## Al4 Ir1 Pt3 Sr2 in P-4m2, No. 115
PET-OMAD-S (machine-learned potential) results
volume: 19.0 Å³ per atom